First-principles data

| compound | case | theory | remark | calculated average energy of the spin-majority Bi s gap state, referenced to the valence-band maximum [eV] | calculated E − EV at the bottom of the majority-spin Bi s gap level [eV] | calculated top of the majority-spin Bi s impurity band in the band gap, measured from the valence band maximum [eV] | electron filling of the spin-majority Bi s-derived gap level [%] | fraction on the bismuth atom of the majority-spin Bi s level in the gap [%] |
|---|---|---|---|---|---|---|---|---|
| 4H-SiC (space group P6₃mc) with 0.781% of the Si atoms replaced by Bi (3.8×10²⁰ cm⁻³) | neutral dopants periodically arranged on quasi-cubic sites (4 C neighbors, symmetry 3m), undoped lattice constants from r2SCAN, SOC omitted | DFT-r2SCAN | not checked against measurements; another form is close in energy, and other methods may prefer it | 2.41 | 2.16 | 2.54 | 86 | 29 |